DFT results

compound; space group; system; functional; remark; energy of formation [eV per atom]
WPI; P6̄m2; -; PBE+D3(BJ); -; 0.20
Sr2AlNbO6; P4/mmm; -; r²SCAN+rVV10; doubtful: it includes the strain energy of another functional's geometry; -3.35
Li2Gd3Au7Sn2; Pnnm; -; PBE+U; -; -0.58
Hf3TiO8; C222; -; LAK; -; -3.80
Fe₃ZnC; Pm3̄m; -; PBEsol; -; -0.04
NiCo₃Si₄; R3; -; PBEsol; -; -0.69
Y₄As₂Te₃; P4̄3m; -; SCAN; doubtful: it includes the strain energy of another functional's geometry; -0.99
ordered Ge₀.₅Si₀.₅O₂; P4̄2₁m; -; MACE-MPA-0 (machine-learned potential); -; -2.27
PbHgSe₂; P3m1; -; LDA; -; -0.19
LiAg₆Cd; P4/mmm; -; PET-OMat-S (machine-learned potential); -; -0.10
SnSi₂; P3m1; -; PET-OMAD-S (machine-learned potential); -; 0.13
Pd2Te2SeS; P3m1; P3m1 order with 12% unlike pairs; PBE; doubtful: it includes the strain energy of another functional's geometry; -0.21